Simulation summary

When TaSiCl8 [Pm] is calculated with r²SCAN+rVV10, the magnetic moment is 0.00 μB per atom.
We ran r²SCAN on YMnZn [P63/mmc] and found that its magnetic moment is 1.31 μB per atom.